Crystal; Space group; Method; Remark; Mixing enthalpy with respect to Fm-3m CsCl and Fm-3m AgCl [meV atom⁻¹]
cubic CsAg3Cl4; Pm-3m; MACE-MPA-0 (machine-learned potential); doubtful: the cell and its end members may not have kept one structure; 202.3